RuBr2⁺ + O + 2e⁻ channel in electron ionization of gaseous RuOBr2; B2GP-PLYP-D3(BJ)//ωB97X-D3(BJ) (remark: not checked against measurements; a ground state's spin is unsure); thermodynamic threshold energy at 0 K: 14.04 eV
gas-phase dissociative electron attachment e⁻ + AlH(NMe2) → Al(NMe2) + H⁻; ωB97M-V//ωB97X-D3(BJ) (remark: not checked against measurements); thermodynamic threshold energy at 0 K: 0.86 eV
gas-phase dissociative ionization e⁻ + Ta(NtBu)Cl3 → TaCl3⁺ + NtBu + 2 e⁻; PBE0-D3(BJ)//ωB97X-D3(BJ) (remark: not checked against measurements); thermodynamic threshold energy at 0 K: 13.69 eV
gas-phase dissociative electron attachment e⁻ + nBuSH → CH3CH2CH2CH2S + H⁻, parent molecule: 1-butanethiol; PBE0-D3(BJ)//ωB97X-D3(BJ) (remark: not checked against measurements); thermodynamic threshold energy at 0 K: 2.96 eV
gas-phase ion-pair formation e⁻ + 1,3,5-C6H3F3 → C6H3F2⁺ (SMILES Fc1c[c]cc(F)c1) + F⁻ + e⁻, parent molecule: 1,3,5-trifluorobenzene; PBE0-D3(BJ)//ωB97X-D3(BJ) (remark: not checked against measurements); thermodynamic threshold energy at 0 K: 11.09 eV
gas-phase DEA reaction e⁻ + MnF → Mn + F⁻; r2SCAN-D4//ωB97X-D3(BJ) (remark: not checked against measurements); thermodynamic threshold energy at 0 K: 1.88 eV
dissociative attachment process e + OF2 → F + OF⁻ in the gas phase; CCSD(T)//ωB97X-D3(BJ) (remark: not checked against measurements); thermodynamic threshold energy at 0 K: -0.62 eV
dissociative (e,2e) reaction of gas-phase SbCl2(NCO) leading to neutral SbCl(NCO) and the Cl⁺ ion; B2GP-PLYP-D3(BJ)//ωB97X-D3(BJ) (remark: not checked against measurements); thermodynamic threshold energy at 0 K: 16.24 eV
the gas-phase dissociative ionization e⁻ + AlMe2(nPr) → AlMe(nPr)⁺ + CH3 + 2 e⁻; CCSD(T)//ωB97X-D3(BJ) (remark: not checked against measurements); thermodynamic threshold energy at 0 K: 9.48 eV
e + AgCl(PH3) → PH3 + AgCl+ + 2e (dissociative ionization, gas phase); r2SCAN-D4//ωB97X-D3(BJ) (remark: not checked against measurements); thermodynamic threshold energy at 0 K: 11.46 eV
the gas-phase dissociative electron attachment e⁻ + SeBr(NH2) → Se(NH2) + Br⁻; r2SCAN-D4//ωB97X-D3(BJ) (remark: not checked against measurements); thermodynamic threshold energy at 0 K: -1.15 eV
the gas-phase ion-pair formation e⁻ + MnCp2 → MnCp⁺ + Cp⁻ + e⁻; PBE0-D3(BJ)//ωB97X-D3(BJ) (remark: not checked against measurements; a ground state's spin is unsure); thermodynamic threshold energy at 0 K: 7.49 eV
the gas-phase ion-pair formation e⁻ + SiMe(OMe) → Si(OMe)⁺ + CH3⁻ + e⁻; CCSD(T)//ωB97X-D3(BJ) (remark: not checked against measurements); thermodynamic threshold energy at 0 K: 9.30 eV
dissociative attachment process e + SiF2ClI → F + SiFClI⁻ in the gas phase; B2GP-PLYP-D3(BJ)//ωB97X-D3(BJ) (remark: not checked against measurements); thermodynamic threshold energy at 0 K: 3.62 eV
the gas-phase dissociative ionization e⁻ + ZnMe(O2CH) → ZnMe⁺ + O2CH + 2 e⁻; PBE0-D3(BJ)//ωB97X-D3(BJ) (remark: not checked against measurements); thermodynamic threshold energy at 0 K: 11.72 eV
gas-phase reaction e + SnCl3(NCO) → NCO⁺ + SnCl3 + 2e; PBE0-D3(BJ)//ωB97X-D3(BJ) (remark: not checked against measurements); thermodynamic threshold energy at 0 K: 15.12 eV
Ir(CO)⁺ + Cl + 2e⁻ channel in electron ionization of gaseous IrCl(CO); B2GP-PLYP-D3(BJ)//ωB97X-D3(BJ) (remark: not checked against measurements); thermodynamic threshold energy at 0 K: 12.02 eV
gas-phase dissociative ionization e⁻ + GeCl2(NEt2) → GeCl2 + NEt2⁺ (rearranged) + 2 e⁻; ωB97M-V//ωB97X-D3(BJ) (remark: not checked against measurements); thermodynamic threshold energy at 0 K: 6.22 eV
the gas-phase dissociative ionization e⁻ + BBr3(py) → BBr3 + pyridine⁺ + 2 e⁻, py: pyridine; ωB97M-V//ωB97X-D3(BJ) (remark: not checked against measurements); thermodynamic threshold energy at 0 K: 10.37 eV
gas-phase dissociative electron attachment e⁻ + BBr3(py) → BBr2(py)⁻ + Br, py: pyridine; B2GP-PLYP-D3(BJ)//ωB97X-D3(BJ) (remark: not checked against measurements); thermodynamic threshold energy at 0 K: 2.04 eV
the gas-phase dissociative electron attachment e⁻ + Et2O → CH3CH2OCH2⁻ + CH3, parent molecule: diethyl ether; CCSD(T)//ωB97X-D3(BJ) (remark: not checked against measurements); thermodynamic threshold energy at 0 K: 3.75 eV
gas-phase dipolar dissociation e⁻ + RhH(CO)4 → RhH(CO)3⁻ + CO⁺ + e⁻; ωB97M-V//ωB97X-D3(BJ) (remark: not checked against measurements); thermodynamic threshold energy at 0 K: 13.88 eV
gas-phase dipolar dissociation e⁻ + MnI(CO)3 → MnI(CO)2⁻ + CO⁺ + e⁻; PBE0-D3(BJ)//ωB97X-D3(BJ) (remark: not checked against measurements; the double hybrid and the other functionals disagree; a ground state's spin is unsure); thermodynamic threshold energy at 0 K: 12.82 eV
gas-phase dissociative ionization e⁻ + RhCp(CO)(PMe3) → RhCp(CO) + PMe3⁺ + 2 e⁻; ωB97M-V//ωB97X-D3(BJ) (remark: not checked against measurements; a ground state's spin is unsure); thermodynamic threshold energy at 0 K: 10.26 eV